Pd2Al3 in P-3m1, rearranged defect that replaces one Al with C; RPBE (remark: not checked against measurements); formation energy relative to that of off-center C on Al's site, at the 1a Al site: -0.92 eV